Formula & Symmetry & System & Theory & Remark & Average electron effective mass [m_0] \\
\hline
InAsS3Se & P1 & - & DFT (PBEsol) & - & 0.80 \\
rhombohedral NaCuAl$_{2}$O$_{4}$ & R$\bar{3}$m & superlattice with 1/1 periodicity & DFT (r2SCAN) & - & 0.61 \\
trigonal CsNaZrF$_{6}$ & P312 & - & DFT (r2SCAN) & doubtful & 5.51 \\
rhombohedral Ge$_{9}$Si$_{5}$ & R3m & - & DFT-LDA & - & 0.25 \\
monoclinic Cs$_{2}$NaInBr$_{4}$ & P2/m & - & rev-vdW-DF2 & - & 0.63 \\
trigonal Cs$_{2}$KI$_{3}$ & P$\bar{3}$m1 & - & DFT (PBEsol) & - & 0.33 \\
monoclinic Ba$_{6}$S$_{5}$Te & C2/m & - & DFT (PBEsol) & doubtful & 0.42 \\
hexagonal CsAgTe & P$\bar{6}$m2 & - & DFT (PBEsol) & - & 0.08 \\
Ca2Si3GeO10 & P-1 & - & DFT (r2SCAN) & - & 0.49 \\
rhombohedral Mg$_{2}$Cd$_{3}$S$_{3}$Se$_{2}$ & R3m & - & DFT (r2SCAN) & - & 0.19 \\
rhombohedral Sc$_{3}$In$_{3}$GaN$_{7}$ & R3m & - & MS-B86bl & - & 0.35 \\
cubic Ba$_{3}$PCl$_{3}$ & Pm$\bar{3}$m & - & GLLB-SC & - & 0.49 \\
B4P2AsSb & P-4m2 & - & GFN1-xTB (tight binding) & - & 0.50 \\
tetragonal Ba$_{4}$ZnO$_{5}$ & I4 & - & DFT-LDA & - & 0.38 \\
tetragonal Ba$_{4}$Se$_{3}$Te & I4/mmm & - & r2SCAN+D3(BJ) & doubtful & 0.40 \\
cubic Ti$_{4}$NiPt$_{3}$Ge$_{4}$ & P$\bar{4}$3m & - & DFT-LDA & - & 1.25 \\
triclinic Hg$_{4}$AsP$_{7}$ & P1 & - & DFT (PBEsol) & - & 0.18 \\
trigonal CdZn$_{3}$S$_{3}$Se & P3m1 & - & DFT (PBEsol) & - & 0.14 \\
orthorhombic Li$_{3}$Lu$_{2}$ScPt$_{3}$Si$_{3}$ & Imm2 & - & DFT (PBEsol) & doubtful & 0.56 \\
monoclinic BaGe$_{2}$O$_{5}$ & C2/c & - & DFT (PBEsol) & - & 0.34 \\
NaZrO3 & C2/m & - & DFT-LDA & - & 1.32 \\
monoclinic Zn$_{4}$Hg$_{2}$Se$_{4}$TeS & Cm & - & HSE12 & - & 0.11 \\
tetragonal LuLi$_{5}$F$_{8}$ & I$\bar{4}$m2 & - & DFT (PBEsol) & - & 0.72 \\
Hf2CN4 & P-3m1 & - & BEEF-vdW & - & 0.96 \\